Calculated properties

Task: estimate the DD-PBE0 on HSE06 geometries result for a defect pair of Si incorporated on the Ga sublattice and a vacant Ga site (Si_{Ga}–Va_{Ga}) in GaAs (charge 0, spin 1, about C1 symmetry, nucleus: As with 3 Ga at 2.44 to 2.46 Å, 3.91 Å from the atom with the most spin) (remark: the ground state is unsure; the isotropic part lacks core polarization).
Answer: isotropic hyperfine coupling to arsenic-75 139 MHz and ⁷⁵As anisotropic hyperfine constant b (A∥ = a + 2b) 65.5 MHz

Q: What does rev-vdW-DF2 give for subsurface O interstitial in Si/Ti-terminated C54-TiSi2(131) (axes a < b < c, the most weakly bound atom of an adsorbed layer of 9.5 O atoms/nm² (7 per cell), with the others left on the surface, most stable site 2.15 to 4.3 Å deep)?
A: The Δr_max of the host atoms (due to all O in the cell) is 1.01 Å and the energy needed to deform the host lattice to accommodate all O atoms in the cell is 2.43 eV.

Task: estimate the PBE0-D3(BJ)//ωB97X-D3(BJ) result for the gas-phase dissociation CrCp(OH) → Cr(OH) + Cp (remark: not checked against measurements).
Answer: bond dissociation energy at 0 K 3.18 eV

Q: What does HSE06 on r2SCAN+rVV10 geometries give for a free-standing (100) film of 6 cation layers cut from antipolar orthorhombic (Pbca) Hf0.5Zr0.5O2 (indexed on a 10.0 × 5.2 × 5.1 Å cell, Hf and Zr in alternate planes, with 3 H2O taken up on each face per 27 Å² cell) (remark: not checked against measurements; some molecules are loosely bound and turn easily; sensitive to the arrangement of H; the k-mesh can miss a band edge)?
A: The bulk-referenced electron affinity (average of the two surfaces) is 1.70 eV.

Task: estimate the DFT-PBEsol result for adsorbed atomic H on the (111) surface of Ir (Fm-3m, cubic) (H adsorbed in a threefold fcc hollow at the close-packed B step (triangular microfacet), coordinated to 2 Ir in the terrace and 1 at the step base, one adsorbate every 8.1 Å along the step, unreconstructed stepped (332) with 12.5 Å wide terraces) (remark: not checked against measurements; on a coarse k-mesh; may be a saddle).
Answer: site energy referenced to the most favourable position at the step 0.37 eV

Task: estimate the DFT-r2SCAN result for an In atom (neighbours O at 2.10, 2.14, 2.17, 2.25 and 2.33 Å; H at 1.90 Å; nearest metal In at 3.05 Å; 1.9 Å from the defect) at interstitial H (charge -1; as H on metal; nearest metals In at 1.9 Å, In at 2.0 Å, Zn at 2.3 Å, Zn at 2.8 Å and In at 3.2 Å) in a-InGaZnO (In:Ga:Zn = 3:1:2) (remark: such values missed their lab check, which had only other elements; a learned potential made the glass; usually not the lowest form at this charge).
Answer: ¹¹⁵In NQCC (C_Q) -178 MHz and EFG tensor asymmetry 0.85

Task: estimate the transition-state theory on HSE06-D3(BJ)//r2SCAN+rVV10 with a CCSD(T) cluster correction result for the etch step (*O)SiF3 + HF(g) + H2O(g) → *OH + H2O(g) + SiF4(g) (HF breaking the last Si-O back bond, with H2O as the proton's relay; once the site has reacted with 1 HF) on a-SiO2 with 4.1 F atoms/nm² (four-coordinate Si site, Si-F = 1.56/1.57/1.57 Å and Si-O = 1.61 Å in the initial state, 1.61 Å bond dissociates, 1.45 nm² periodic cell) (remark: r2SCAN+rVV10 missed its lab check on barriers; one patch of a glass that a learned potential made; one site of one small amorphous model; the saddle may be that of another motion; the surface is metastable, as it has a lower form).
Answer: common logarithm of the rate coefficient in s⁻¹ for crossing the barrier from the adsorbed state at 25 °C 1.2, common logarithm of the rate coefficient in s⁻¹ for crossing the barrier from the adsorbed state at 250 °C 5.5 and common logarithm of the rate coefficient in s⁻¹ for crossing the barrier from the adsorbed state at 600 °C 7.8

Task: estimate the RPBE on rescaled r2SCAN geometries result for Cl trapped at a vacancy of P in MoP (P-6m2, hexagonal) (Cl coordinated by 6 Mo and 2 P, vacancy formation energy included, Cl from HCl releasing H2, removed P referenced to elemental P) (remark: not checked against measurements).
Answer: E_sol (no ZPE) 4.36 eV and solution energy including r2SCAN zero-point energy 4.36 eV

Task: estimate the BEEF-vdW on rescaled rev-vdW-DF2 geometries result for the Ti5Si3(0001) slab with one Zr atom substituted at the Ti site 5.1 Å below its Si/Ti-terminated surface (remark: the same calculation in rev-vdW-DF2 missed its lab check on pure metals).
Answer: substitution energy of Zr for Ti relative to bulk Zr and bulk Ti -0.11 eV

Task: estimate the r2SCAN ΔSCF on r2SCAN+rVV10 geometries result for a surface Si atom (bonded to O and 3 N, and to O of the adsorbate; 1.9 Å below the adsorbate-free surface's top heavy atom) beside intact adsorbed acetone on a-Si2N2O whose surface holds 1.7 NH2, 3.4 OH and 3.4 NH per nm² (adsorbed at a surface density of 0.85 × 10¹⁴ per cm²) (remark: its lab check passed, but had no case like this; one small patch, and a learned potential made the glass; the surface is metastable, as it has a lower form).
Answer: Si 2p3/2 core ionization energy (relative to the vacuum level of the surface with no adsorbate, calibrated using one experimental peak) 107.35 eV, Si 2p3/2 BE shift from the substrate signal 0.69 eV, Si 2p3/2 initial-state shift vs. the substrate line 0.77 eV and core-hole screening contribution to the Si 2p3/2 BE shift relative to the substrate signal -0.08 eV

Q: What does harmonic transition-state theory on r2SCAN+rVV10//rev-vdW-DF2 give for the reaction HCl* → Cl* + H* on Ni-terminated δ-Ni2Si(100) (axes b < a < c) precovered with 2.9 PF3 per nm² (1.05 nm² cell) (remark: the same calculation in rev-vdW-DF2 missed its lab check on clean surfaces' barriers)?
A: The log10(kf/s⁻¹) at 200 °C is 12.8, the log10(kf/s⁻¹) at 300 °C is 12.8, the log10(kf/s⁻¹) at 400 °C is 12.9 and the log10(k_rev/s⁻¹) at 300 °C, per site at unit coverages is 4.1.

Q: What does HISS give for O_i in a-Ga-Zn-O (Ga:Zn = 5:1) (site hosting a peroxide anion at net defect charge 0, cation–O distances 1.98 Å (Ga) and 2.02 Å (Zn) for one atom, 1.89 Å (Ga) and 2.06 Å (Zn) for the other) (remark: a learned potential made the glass; not checked against measurements, and a related check on crystals missed; a single hole may be bound too weakly; one site in one model)?
A: The transition level ε(1-/2-) measured down from the CBM is 2.51 eV and the transition level ε(1-/2-) measured from the VBM is 1.93 eV.

Task: estimate the PBEsol ΔSCF on r2SCAN+rVV10 geometries result for a C atom (in C6H14NSi; bonded to H, N and 2 C; one of 2 alike) of reacted SiH3(NiPr2) (split into C6H14NSi (on Pd) and 3 × H (on Pd)) on pristine Pd(111) (adsorbed at a surface density of 0.95 × 10¹⁴ per cm²) (remark: not checked against measurements; other products may be lower; the hole is probably overscreened in this small cell; a charge-transfer final state, so the main line may lie higher).
Answer: core-level C 1s binding-energy shift (relative to C bonded to H, N and 2 C in gaseous SiH3(NiPr2), after adding the adsorbate-free surface's work function) -0.21 eV

Task: estimate the RPBE//r2SCAN+rVV10 result for the reaction SiH4(g) + H* → SiH3* + H2(g) (exchange with a surface group; the molecule's Si atom gives one of its own H atoms to the leaving group, and takes the surface's) at a surface Si atom on 3C-SiC(001) 2×1 covered by H (surface cell area 1.52 nm²) (remark: not checked against measurements).
Answer: reactant adsorption energy (negative if bound) 0.11 eV, ΔE_rxn from the separated reactants to the separated products 0.38 eV, reaction energy to the adsorbed product state, referenced to the separated reactants, before desorption 0.37 eV and desorption energy of the gas-phase product 0.01 eV

Q: What does HSE06 on r2SCAN geometries give for an O atom (bonded to 2 In and 2 Zn; 3.24 Å from the defect) at an O vacancy (charge +2; the missing O was bonded to 1 In and 3 Zn; nearest metals Zn at 2.0 Å, Zn at 2.2 Å, Zn at 2.5 Å, In at 2.6 Å and In at 3.3 Å) in a-In-Zn-O (cation ratio In:Zn = 1:5) (remark: such values missed their lab check; a learned potential made the glass)?
A: The ¹⁷O quadrupole coupling constant (C_Q) is -2.26 MHz.

Task: estimate the DFT-r2SCAN result for AlAs (space group F-43m) doped with 6.8×10²⁰ cm⁻³ S occupying 3.12% of the As sublattice (periodically doped with neutral impurities, r2SCAN cell parameters from before doping, excluding SOC) (remark: not checked against measurements).
Answer: cell volume times rms matrix element of the dopant potential between conduction states separated by 1.11 Å⁻¹ and lying 0.00 eV from the band edge 37 eV Å³